DFT results

| formula | case | method | remark | initial-state Ga 1s binding-energy shift (relative to its element's mean in the defect-free film) [eV] | initial-state Ga 1s binding-energy shift (relative to the same atom without the defect) [eV] |
|---|---|---|---|---|---|
| low-density non-crystalline InGaZnO<sub>4</sub> (mass density 5.24 g/cm³) | Ga atom (bonded to 4 O; 2.76 Å from the defect) at interstitial H (charge -1; as H on metal; nearest metals Ga at 1.5 Å, Ga at 2.8 Å, Zn at 3.0 Å, Ga at 3.1 Å and Zn at 3.7 Å) | r2SCAN meta-GGA | not checked against measurements; a learned potential made the glass; usually not the lowest form at this charge; without the cell's charged background, about 0.2 eV higher per unit of positive charge; with the core hole its sign may differ | -0.51 | -0.43 |